Mg_i in a-SiCN:H ([H] = 21 at.%), charge 0, mean over cells / PBEsol on r2SCAN geometries (remark: not checked against measurements; the glass is a bond-switching model; the guest binds to a flaw of the glass in some cells; a lower path may be missing; the glass settles at the lowest site, which raises the barrier) / migration energy barrier to a distance of 10 Å, referenced to the lowest site: 2.48 eV
Si(110) covered with hydrogen except at the reacting site, band of the bend of SiH bonded to two Cl and Ge (the lower in wavenumber of 2 such; one mode per cell) at the reacting site after the step SiHCl3(g) → SiHCl2* + Cl* (at two bonded surface atoms (bare Ge and bare Ge)), 1.3 nm² cell / rev-vdW-DF2 (remark: the product may have lower forms) / harmonic vibrational frequency: 713 cm^-1
rutile TiO₂ (P4₂/mnm), Ru on the Ti site (Ru_{Ti}), charge +1, spin 3/2, about D2h symmetry, nucleus: O with 3 Ti at 1.95 to 1.97 Å, 3.55 Å from the atom with the most spin, mean of 4 alike / PBEsol on HSE06 geometries / Fermi contact hyperfine coupling a_iso of ¹⁷O: -0.45 MHz / ¹⁷O dipolar hyperfine coupling T (A∥ = a_iso + 2T): 0.30 MHz / electric quadrupole interaction constant eQV_zz/h of O-17: 1.05 MHz / net spin within the atom's Voronoi cell: 0.009 electrons
gaseous NFCl2, name: dichlorofluoroamine / binary-encounter-Bethe (BEB) theory on G0W0 levels//ωB97X-D3(BJ) (remark: not checked against measurements) / electron kinetic energy at the ionisation cross-section peak (E_peak): 83 eV
the reaction Cu(vtms)* → Cu* + vtms* on Cu(111), vtms: vinyltrimethylsilane, SiC5H12 / harmonic transition-state theory on rev-vdW-DF2 (remark: this method missed its lab check on barriers; DFT didn't follow the whole path) / log10(k_f/s⁻¹) at 200 °C: 4.4 / log10(k_f/s⁻¹) at 300 °C: 5.9 / log10(k_f/s⁻¹) at 400 °C: 7.0 / log10(k_rev/s⁻¹) at 300 °C, per site at unit coverages: 12.4
formation of SnF₄ and Sn(OH)₄ from HF and Sn(OH)₃(OSnF₃) in aqueous solution, undissociated molecules at 1 mol/L in pure water, no explicit solvent / r2SCAN-D4/SMD//B3LYP-D4 (remark: checked against only a few measurements; the continuum hydrates HF too weakly) / G(products) − G(reactants) at 25 °C: -11.1 kJ mol⁻¹
the aqueous oxidation of the Si-Si bond of Si(OH)3-Si(OH)3 (a cluster model of silicon) by HO2⁻, 3 further explicit waters, etchant at 1 mol/L, multistep oxidation / B3LYP-D4/C-PCM (remark: this method missed its lab check) / increase in Gibbs energy at 25 °C across the pair of points setting the barrier in ωB97M-V: 38.4 kJ mol⁻¹
amorphous In-Ga-Zn-O (In:Ga:Zn = 1:1:4), metal with a share of the trapped electrons at an O vacancy holding one H (charge -1; with two electrons trapped on metals) / HSE06 ΔSCF on r2SCAN geometries (remark: not checked against measurements; a learned potential made the glass; most sites may ionize in a larger cell; some sites include a lasting rearrangement of the glass; most sites are probably less stable than at charge +1) / 1σ scatter in ΔE_B(In 3d) over 15 sites where the atom is In: 0.31 eV / 1σ scatter in ΔE_B(Zn 2p) over 14 sites where the atom is Zn: 0.21 eV
hexagonal Ta₅N₆ (P6₃/mcm), Zr interstitial (Zrᵢ) / PBEsol on r2SCAN geometries (remark: not checked against measurements; it pushes an atom of Ta off its site) / E_sol(Zr) vs. bulk Zr: -0.30 eV
wurtzite AlN (P6₃mc), vacancy–Be defect pair (V_{N}–Be_{Al}), charge 0, atom: N with 1 Be at 1.71 Å and 3 Al at 1.88 Å, 1.7 Å from the defect / PBEsol ΔSCF on r2SCAN geometries (remark: such values missed their lab check) / E_B(N 1s) − E_B(N 1s, perfect crystal): -0.21 eV
initially bare Al(111), then modified (added Br: 1.2 per nm²), recoil ejection of Br from the surface, kick along the outward normal to the Br atom, which has 1 Br-Al bond to the surface and is outermost, 0.83 nm² cell at 0 K / r2SCAN molecular dynamics (remark: this method missed its lab check on differences between elements' cohesive energies; from the kinematics of one elastic head-on hit from behind, so not a sputtering threshold) / E_min for He ions to deliver the threshold recoil: 19.5 eV / E_min for Ne ions to deliver the threshold recoil: 5.51 eV / E_min for Ar ions to deliver the threshold recoil: 3.99 eV / E_min for Kr ions to deliver the threshold recoil: 3.55 eV / E_min for Xe ions to deliver the threshold recoil: 3.77 eV / electron beam energy at the knock-on threshold: 116 keV
gas-phase reaction Hf(CH3)2Cp2 + HOSiH2OSiH2OH → Hf(OSiH2OSiH2OH)(CH3)2Cp + CpH, path: direct proton transfer from the second OH; second reactant: a molecular model of a pair of neighbouring silanols; surface modeled: silica / transition-state theory with Eckart tunneling on ωB97M-V//ωB97X-D3(BJ) (remark: not checked against measurements; part of the path wasn't followed, so the barrier may be higher) / high-pressure-limit log₁₀(reaction efficiency per collision) at 100 °C: -14.5 / high-pressure-limit log₁₀(reaction efficiency per collision) at 200 °C: -13.2 / high-pressure-limit log₁₀(reaction efficiency per collision) at 300 °C: -12.3 / high-pressure-limit log₁₀(reaction efficiency per collision) at 400 °C: -11.6